Computed values

When CdSbP (R3m, no. 160) is calculated with PET-OMat-S (machine-learned potential), the energy of formation is 0.15 eV/atom. We ran LAK on A15 Mo3Al (Pm-3n) (remark: doubtful: it includes the strain energy of another functional's geometry) and found that its energy of formation is -0.24 eV/atom. We ran r2SCAN+D3(BJ) on Rh3RuHf4 (Amm2, no. 38) and found that its energy of formation is -0.90 eV/atom. When MoWPt4 (Pmmn) (2 + 2 superlattice) is calculated with OFR2 (remark: doubtful: it includes the strain energy of another functional's geometry), the energy of formation is -0.37 eV/atom. When Al3CuTiSc (P-6m2, no. 187) (2/2 superlattice) is calculated with DFT-HSE06 (remark: doubtful: it includes the strain energy of another functional's geometry), the energy of formation is -0.40 eV/atom. We ran DFT (LDA) on Zn2Ir2VTiMg2 (Pmn21, no. 31) (2/2 superlattice) and found that its energy of formation is -0.35 eV/atom. When PbSnAuSr (Amm2, no. 38) (1/1 superlattice) is calculated with PET-OMAD-S (machine-learned potential), the energy of formation is -0.48 eV/atom. We ran rVV10 on SnZrS2TeSe (Cc, no. 9) (1/1 superlattice) (remark: doubtful: it includes the strain energy of another functional's geometry) and found that its energy of formation is -0.79 eV/atom.